Simulation summary

formula, space group, system, functional, remark, result
ZrBeSi, "P6₃/mmc, hexagonal", r2SCAN-relaxed structure, PBEsol + Boltzmann transport with a constant mean free path, the same calculation in r2SCAN missed its lab check, "low-field Hall coefficient R_0 for H ∥ a at T = 295 K -6.10 ×10⁻¹⁰ m³/C; ordinary Hall coefficient R_0 in the low-field limit (T = 295 K, H ∥ c, negative for electrons) -20.8 ×10⁻¹⁰ m³/C; low-field ordinary Hall constant at 295 K, averaged over field directions (positive if hole-like) -11.0 ×10⁻¹⁰ m³/C"
Nb₂OsB₂, "P4/mnc, tetragonal", r2SCAN-relaxed structure, r2SCAN with spin–orbit coupling + Boltzmann transport with a constant mean free path, the same calculation in r2SCAN missed its lab check, "low-field Hall coefficient R_0 for H ∥ a at T = 295 K 6.40 ×10⁻¹⁰ m³/C; ordinary Hall coefficient R_0 in the low-field limit (T = 295 K, H ∥ c, negative for electrons) -9.49 ×10⁻¹⁰ m³/C; low-field ordinary Hall constant at 295 K, averaged over field directions (positive if hole-like) 1.10 ×10⁻¹⁰ m³/C"
CaAuBi, "P6₃mc, hexagonal", r2SCAN-relaxed structure, PBEsol + Boltzmann transport with a constant relaxation time, "the same calculation in r2SCAN missed its lab check on Hall coefficients for a constant mean free path; without dispersion, so weakly bound layers or chains may lie too far apart; the mean Hall coefficient's sign depends on the scattering that is assumed; so anisotropic that a polycrystal's value can lie far from the mean", "low-field Hall coefficient R_0 for H ∥ a at T = 295 K -0.352 ×10⁻¹⁰ m³/C; ordinary Hall coefficient R_0 in the low-field limit (T = 295 K, H ∥ c, negative for electrons) -79.8 ×10⁻¹⁰ m³/C; low-field ordinary Hall constant at 295 K, averaged over field directions (positive if hole-like) -26.8 ×10⁻¹⁰ m³/C"
La₂IrIn₈, "P4/mmm, tetragonal", r2SCAN-relaxed structure, LAK + Boltzmann transport with a constant mean free path, the same calculation in r2SCAN missed its lab check; so anisotropic that a polycrystal's value can lie far from the mean, "low-field Hall coefficient R_0 for H ∥ a at T = 295 K -4.07 ×10⁻¹⁰ m³/C; ordinary Hall coefficient R_0 in the low-field limit (T = 295 K, H ∥ c, negative for electrons) -4.82 ×10⁻¹⁰ m³/C; low-field ordinary Hall constant at 295 K, averaged over field directions (positive if hole-like) -4.32 ×10⁻¹⁰ m³/C"
HfIrSn, "P-62m, hexagonal", r2SCAN-relaxed structure, PBEsol + Boltzmann transport with a constant relaxation time, "the same calculation in r2SCAN missed its lab check on Hall coefficients for a constant mean free path; so anisotropic that a polycrystal's value can lie far from the mean; numerically unsure, as it hardly conducts in one direction", "low-field Hall coefficient R_0 for H ∥ a at T = 295 K 10.4 ×10⁻¹⁰ m³/C; ordinary Hall coefficient R_0 in the low-field limit (T = 295 K, H ∥ c, negative for electrons) -2.17 ×10⁻¹⁰ m³/C; low-field ordinary Hall constant at 295 K, averaged over field directions (positive if hole-like) 6.21 ×10⁻¹⁰ m³/C"
ZrCu, "P2₁/m, monoclinic", "relaxed using the r2SCAN functional, a the shortest axis and c the longest", r2SCAN + Boltzmann transport with a constant mean free path, "this method missed its lab check; the lattice has imaginary phonons at 295 K in one or more functionals; the mean Hall coefficient's sign depends on the scattering that is assumed; the bands' parts of the mean Hall coefficient nearly cancel, so unequal scattering could change even its sign", "low-field ordinary Hall constant at 295 K, averaged over field directions (positive if hole-like) 0.183 ×10⁻¹⁰ m³/C"
BaPdSi3, I4mm, r2SCAN structure, LAK + Boltzmann transport with a constant relaxation time, the same calculation in r2SCAN missed its lab check on Hall coefficients for a constant mean free path, "low-field Hall coefficient R_0 for H ∥ a at T = 295 K 1.85 ×10⁻¹⁰ m³/C; ordinary Hall coefficient R_0 in the low-field limit (T = 295 K, H ∥ c, negative for electrons) 2.56 ×10⁻¹⁰ m³/C; low-field ordinary Hall constant at 295 K, averaged over field directions (positive if hole-like) 2.08 ×10⁻¹⁰ m³/C"
TiCu2P, I41/amd, r2SCAN structure, r2SCAN + Boltzmann transport with a constant relaxation time, this method missed its lab check on Hall coefficients for a constant mean free path; the mean Hall coefficient's sign depends on the scattering that is assumed, "low-field Hall coefficient R_0 for H ∥ a at T = 295 K 1.24 ×10⁻¹⁰ m³/C; ordinary Hall coefficient R_0 in the low-field limit (T = 295 K, H ∥ c, negative for electrons) -0.456 ×10⁻¹⁰ m³/C; low-field ordinary Hall constant at 295 K, averaged over field directions (positive if hole-like) 0.671 ×10⁻¹⁰ m³/C"
Li2Pd3B, P4332, r2SCAN structure, r2SCAN + Boltzmann transport with a constant mean free path, this method missed its lab check, ordinary low-field Hall coefficient R_H at 295 K (negative for electrons) -6.42 ×10⁻¹⁰ m³/C
La2NiGa10, I4/mmm, r2SCAN structure, r2SCAN + Boltzmann transport with a constant relaxation time, this method missed its lab check on Hall coefficients for a constant mean free path; a component's sign depends on the scattering that is assumed; so anisotropic that a polycrystal's value can lie far from the mean, "low-field Hall coefficient R_0 for H ∥ a at T = 295 K 14.0 ×10⁻¹⁰ m³/C; ordinary Hall coefficient R_0 in the low-field limit (T = 295 K, H ∥ c, negative for electrons) 5.36 ×10⁻¹⁰ m³/C; low-field ordinary Hall constant at 295 K, averaged over field directions (positive if hole-like) 11.1 ×10⁻¹⁰ m³/C"
B2 RhAl, Pm-3m, r2SCAN structure, PBEsol + Boltzmann transport with a constant mean free path, the same calculation in r2SCAN missed its lab check; the mean Hall coefficient's sign depends on the scattering that is assumed, ordinary low-field Hall coefficient R_H at 295 K (negative for electrons) -1.99 ×10⁻¹⁰ m³/C
breithauptite (nickel antimonide), "P6₃/mmc, hexagonal", r2SCAN-relaxed structure, r2SCAN + Boltzmann transport with a constant mean free path, "this method missed its lab check; the mean Hall coefficient's sign depends on the scattering that is assumed; the bands' parts of the mean Hall coefficient nearly cancel, so unequal scattering could change even its sign", "low-field Hall coefficient R_0 for H ∥ a at T = 295 K 0.639 ×10⁻¹⁰ m³/C; ordinary Hall coefficient R_0 in the low-field limit (T = 295 K, H ∥ c, negative for electrons) -0.994 ×10⁻¹⁰ m³/C; low-field ordinary Hall constant at 295 K, averaged over field directions (positive if hole-like) 0.095 ×10⁻¹⁰ m³/C"
Heusler Ru₂NbAl, -, -, PBEsol + Boltzmann transport with electron-phonon scattering, "the same calculation in r2SCAN missed its lab check on Hall coefficients for a constant mean free path; it has a gap, or nearly one, in some functional, so may be no metal", ordinary low-field Hall coefficient R_H at 295 K (negative for electrons) -14.1 ×10⁻¹⁰ m³/C; 295 K carrier Hall mobility (phonon scattering only) 52 cm²/Vs
Os3Sn7, Im-3m, r2SCAN structure, HSE06 + Boltzmann transport with a constant relaxation time, the same calculation in r2SCAN missed its lab check on Hall coefficients for a constant mean free path, ordinary low-field Hall coefficient R_H at 295 K (negative for electrons) 8.02 ×10⁻¹⁰ m³/C
full-Heusler Ni₂ZrIn, -, -, RPBE + Boltzmann transport with electron-phonon scattering, the same calculation in r2SCAN missed its lab check on Hall coefficients for a constant mean free path, ordinary low-field Hall coefficient R_H at 295 K (negative for electrons) -0.373 ×10⁻¹⁰ m³/C; 295 K carrier Hall mobility (phonon scattering only) 0.82 cm²/Vs
D022 tantalum trialuminide, "I4/mmm, tetragonal", r2SCAN-relaxed structure, r2SCAN with spin–orbit coupling + Boltzmann transport with a constant mean free path, the same calculation in r2SCAN missed its lab check; the mean Hall coefficient's sign depends on the scattering that is assumed, "low-field Hall coefficient R_0 for H ∥ a at T = 295 K -19.6 ×10⁻¹⁰ m³/C; ordinary Hall coefficient R_0 in the low-field limit (T = 295 K, H ∥ c, negative for electrons) 47.2 ×10⁻¹⁰ m³/C; low-field ordinary Hall constant at 295 K, averaged over field directions (positive if hole-like) 2.71 ×10⁻¹⁰ m³/C"